DFT results

Ni4LiO5 (C2/m, #12)
functional: r2SCAN+U
density: 6.02 g cm⁻³
formation energy ΔEcp relative to the most competing phases: 24 meV/atom
DOS(EF): 0.34 per eV per atom

SnNb5TiTe (Fmmm, #69)
functional: r2SCAN+rVV10
density: 8.67 g cm⁻³
cohesive energy of the solid: 5.90 eV/atom
DOS(EF): 0.77 per eV per atom